Simulation summary

crystal & space group & system & theory & result \\
\hline
B2 ScAg & Pm-3m & Mg substituting for Ag, 1 in 16 & MACE-MPA-0 (machine-learned potential) & ΔE_sub 0.58 eV \\
rhombohedral Cs4NaLiCo2F12 & R3m & - & PBE0 & max. atomic spin moment ms 3.304 Bohr magnetons \\